## Sr4H3F5 (space group P-43m)
r2SCAN meta-GGA results
enthalpy of formation: -2.9 eV atom⁻¹

## laitakarite (Bi4Se2S)
optB86b-vdW results
enthalpy of formation: -0.3 eV atom⁻¹

## Nb8Pd (space group I4/mmm)
SG4 results
enthalpy of formation: -0.1 eV atom⁻¹

## MgSnO3 (space group R-3c)
DFT-LDA results
remark: doubtful: it includes the strain energy of another functional's geometry
enthalpy of formation: -2.4 eV atom⁻¹

## Sn2PbGeSe2Te2 (space group Pm)
rVV10 results
enthalpy of formation: -0.3 eV atom⁻¹

## YTi3B8 (space group P6/mmm)
r2SCAN meta-GGA results
enthalpy of formation: -0.9 eV atom⁻¹

## Rb2NaLiTe2 (space group P-4m2)
DFT-LDA results
remark: doubtful: it includes the strain energy of another functional's geometry
enthalpy of formation: -1.0 eV atom⁻¹

## Al2InP3 (space group P6_322)
vdW-DF3-opt2 results
enthalpy of formation: -0.2 eV atom⁻¹

## InAuCu2Sn8 (space group I4/mmm)
N12 results
enthalpy of formation: 0.0 eV atom⁻¹

## NbMo2Pt (space group P4/mmm)
HSE06 hybrid DFT results
remark: doubtful: it includes the strain energy of another functional's geometry
enthalpy of formation: -0.1 eV atom⁻¹

## HfZrBr5Cl (space group Cm)
rVV10 results
enthalpy of formation: -1.7 eV atom⁻¹

## SrCu3S3O (space group Pm)
MACE-MPA-0 (machine-learned potential) results
enthalpy of formation: -0.7 eV atom⁻¹